DFT results

1. clean amorphous Al$_{2}$O$_{3}$ surface, surface O atom (bonded to 3 Al; 1.3 Å below the adsorbate-free surface's top heavy atom) beside intact adsorbed acetic acid, coverage = 0.90/nm2: PBEsol ΔSCF on r2SCAN+rVV10 geometries (remark: one small patch, and a learned potential made the glass; at best metastable, as a reacted form is lower) O 1s binding energy (referenced to the vacuum level of the adsorbate-free surface, calibrated to one measured line) 537.36 eV, O 1s core-level shift with respect to the substrate line 0.47 eV
2. hydroxylated α-cristobalite SiO$_{2}$(101) (single silanols, 4.9 OH/nm²), surface O atom (bonded to Si, and to Hf of the adsorbate; 0.4 Å below the adsorbate-free surface's top heavy atom) beside the adsorbed product of the step O-Hf(C5H5)(NMe2)2* + N2H4 → O-Hf(C5H5)(NMe2)(NHNH2)* + HNMe2 (earlier: HfCp(NMe2)3 binds at O-H and loses NMe2 as HNMe2), coverage = 0.61/nm2: r2SCAN ΔSCF on r2SCAN+rVV10 geometries (remark: its lab check passed, but had no case like this; the product may have lower forms) O 1s binding energy (referenced to the vacuum level of the adsorbate-free surface, calibrated to one measured line) 536.49 eV, O 1s core-level shift with respect to the substrate line -1.48 eV, initial-state O 1s chemical shift referenced to the substrate signal -0.75 eV, O 1s XPS shift due to final-state effects, measured from the substrate's own peak -0.73 eV
3. hydroxylated monoclinic HfO2(-111), with 2.3 terminal OH and 2.3 bridging OH per nm², surface O atom (bonded to Hf, and to V of the adsorbate; 0.1 Å above the adsorbate-free surface's top heavy atom) beside the adsorbed product of the step O-H* + VOCl3 → O-VOCl2* + HCl, coverage 0.76 per nm²: r2SCAN ΔSCF on r2SCAN+rVV10 geometries (remark: its lab check passed, but had no case like this; the product may have lower forms) O 1s binding energy (referenced to the vacuum level of the adsorbate-free surface, calibrated to one measured line) 535.87 eV, O 1s core-level shift with respect to the substrate line 0.66 eV, initial-state O 1s chemical shift referenced to the substrate signal 0.98 eV, O 1s XPS shift due to final-state effects, measured from the substrate's own peak -0.32 eV
4. hydroxylated wurtzite ZnO(0001) surface with 5.6 OH per nm² in bridge sites, surface O atom (bonded to H and 2 Zn; donating an H bond to O; 0.2 Å above the adsorbate-free surface's top heavy atom) beside intact adsorbed H2S, coverage = 0.92/nm2: r2SCAN ΔSCF on r2SCAN+rVV10 geometries (remark: its lab check passed, but had no case like this; the slab has an unscreened polarization field; the slab's own field lowers the top's lines by roughly 0.2 eV against the substrate's; at best metastable, as a reacted form is lower; a bond of the surface opens) O 1s binding energy (referenced to the vacuum level of the adsorbate-free surface, calibrated to one measured line) 533.44 eV, O 1s core-level shift with respect to the substrate line 0.16 eV, initial-state O 1s chemical shift referenced to the substrate signal -0.65 eV